Computed values

Ta₄Mo₂SiCN₄ (space group Imm2)
functional: DFT-PBEsol
remark: doubtful: it includes the strain energy of another functional's geometry
ΔH_mix relative to Ta₂MoCN₂ (Amm2) and Ta₂MoSiN₂ (Amm2): 165.8 meV/atom